Calculated properties

Ta<sub>2</sub>Ru<sub>3</sub>IrAl<sub>2</sub> (110) [P4mm], 4.3 Å film by HISS -> mean density of states in a window of roughly ±0.2 eV centred on E<sub>F</sub> 0.467 states/eV per atom
Nb2Al3 [C2/m], (001) surface, 14.3 Å film by r2SCAN -> mean density of states in a window of roughly ±0.2 eV centred on E<sub>F</sub> 0.669 states/eV per atom
MgV<sub>4</sub>AlC<sub>2</sub> (11-20) [P-6m2], 7.3 Å film by PBEsol -> mean density of states in a window of roughly ±0.2 eV centred on E<sub>F</sub> 0.840 states/eV per atom
LaPdGa [P-6m2] by r2SCAN -> unit-cell parameter a 4.471 Å, lattice parameter c 3.987 Å
HfRhCoIn [I-4m2], substitutional copper impurity at the rhodium site, 1 in 8 by PBEsol -> substitution energy 1.2 eV
BaRuO<sub>4</sub>F [C2/m], substitutional nitrogen impurity at the oxygen site (site 3 of 3), 1 in 16 by PBEsol+DMFT -> maximum PM-phase persistent d-shell moment 0.676 μB, max. instantaneous d moment 1.738 μB
In<sub>6</sub>GaAlN<sub>8</sub> [Cm], neutral nitrogen-site vacancy (site 4 of 8), 32-atom cell by B3PW91 -> calculated largest energy gap near the Fermi level 1.875 eV, calculated energy gap between occupied and unoccupied states 0.000 eV
Cu<sub>5</sub>AgAl<sub>9</sub> [C2] by r2SCAN -> mean density of states in a window of roughly ±0.4 eV centred on E<sub>F</sub> 0.291 states/eV per atom, ΔH<sub>mix</sub> relative to Ag<sub>2</sub>Al<sub>3</sub> (Immm) and Cu<sub>2</sub>Al<sub>3</sub> (Immm) 12.81 meV atom⁻¹
Ba<sub>6</sub>PdAu<sub>2</sub>Ag [R3] by BEEF-vdW -> mean density of states in a window of roughly ±0.4 eV centred on E<sub>F</sub> 0.735 states/eV per atom
SrCo<sub>2</sub>N<sub>2</sub> (100) [I4/mcm], 6.0 Å film by HSE06 -> valence band maximum below the vacuum level 3.0 eV
Mg4ZrAg5 [P4/mmm], (110) surface, 9.0 Å film by LDA (remark: doubtful) -> mean density of states in a window of roughly ±0.2 eV centred on E<sub>F</sub> 0.612 states/eV per atom
BaSrGeO<sub>4</sub> [P2<sub>1</sub>/m], neutral oxygen-site vacancy (site 3 of 3), 28-atom cell, from the pure elements by HSE06 -> defect formation energy 4.1 eV
copper(II) tantalate [P-1], substitutional hafnium impurity at the tantalum site, 1 in 8 by HISS (remark: not the ground state; doubtful) -> calculated largest energy gap near the Fermi level 2.806 eV; vs expt.: undoped CuTa2O6 (phase not stated): band gap 2.4 eV (approximate)
Sc4C2F3 [P-3m1] by r2SCAN+D3(BJ) -> mean atomic volume 13 Å³ per atom
Pb<sub>3</sub>ZrTi<sub>2</sub>O<sub>9</sub> [Pm], substitutional nitrogen impurity at the oxygen site (site 8 of 9), 5.56% N by TPSS -> calculated largest energy gap near the Fermi level 1.501 eV, calculated energy gap between occupied and unoccupied states 0.114 eV
famatinite-type Cu<sub>3</sub>AsSe<sub>4</sub>, substitutional scandium impurity at the copper site (site 1 of 2), 1 in 12 by PBEsol -> mean density of states in a window of roughly ±0.4 eV centred on E<sub>F</sub> 0.407 states/eV per atom